DFT (PBEsol) gives Mg3ZnSi2O8 (space group Cm) (+3% uniaxial strain along [001], other dimensions held) a softest optical mode frequency at q = 0 (negative if unstable) of 73.63 cm⁻¹.
MS1 predicts that PbSnS2 (space group #166) ((0001) in-plane biaxial strain of +1%) has a strain energy of 1.210 meV per atom and an average in-plane stress (tensile positive) of 0.818 GPa.
optB88-vdW gives CoRhAs2 (space group #31) a calculated band gap of 0.00 eV.
TM predicts that Zr2CO (space group P4/mmm) has a density of states N(E) averaged over approximately E_F ± 0.4 eV of 0.357 states/eV per atom.